| Formula | Theory | Remark | Schottky barrier to the conduction band [eV] | Schottky barrier to the valence band [eV] | lab value |
|---|---|---|---|---|---|
| MoSSe monolayer (S side down)/Sn(100) interface | r2SCAN+rVV10 with HSE06 band edges | this method failed a lab check: a barrier's change between two contacts, against spectra | 0.367 | 1.58 | - |
| InAs(110) contacted by Au | r2SCAN with HSE06 band edges | this method failed a lab check: a barrier's change between two contacts on one III–V crystal; this method failed a lab check: a barrier's change between two nitrides or other such compounds on Si or Ge | -0.257 | 0.506 | Au on InAs: Schottky barrier for holes 0.47 eV (interface Fermi level relative to valence band maximum) |
| Pm-3m HfRu(111)/Fm-3m CdF2(111) Schottky contact | r2SCAN+rVV10 with HSE06 band edges | this method failed a lab check: a barrier's change between two metals on one substrate | 0.248 | 4.98 | - |
| P63/mmc Tm(0001)/P63mc GaN(0001)B Schottky contact, lattice match 4 | r2SCAN+rVV10 with HSE06 band edges | this method failed a lab check: a barrier's change between two metals on one substrate; 4f levels left out | 0.877 | 2.32 | - |
| I4/mmm In(101) on I4mm BaSrTi2O6(110) [perovskite (100)] | r2SCAN+rVV10 with HSE06 band edges | this method failed a lab check: a barrier's change between two metals on one substrate | 0.125 | 3.18 | - |
| P63/mmc Ti(0001)/Pmn21 Cu2MgSiSe4(010) Schottky contact | r2SCAN+rVV10 with HSE06 band edges | this method failed a lab check: a barrier's change between two metals on one substrate | 1.19 | 0.931 | - |
| Cmcm SrSn(010)/P3221 SiO2(01-11) Schottky contact | r2SCAN+rVV10 with HSE06 band edges | this method failed a lab check: a barrier's change between two metals on one substrate | 3.59 | 4.27 | - |
| InAs(110) contacted by Ni2Si | r2SCAN with HSE06 band edges | this method failed a lab check: a barrier's change between two contacts on one III–V crystal; this method failed a lab check: a barrier's change between two nitrides or other such compounds on Si or Ge | -0.423 | 0.672 | - |